According to PBEsol, RbKZnSe in F-43m (remark: doubtful) has a conduction-band effective mass of 0.45 m₀.

According to MACE-MPA-0 (machine-learned potential), Ta3Nb2Ni in No. 65 (remark: without LO-TO splitting) has a highest Γ-point phonon frequency of 189 cm-1.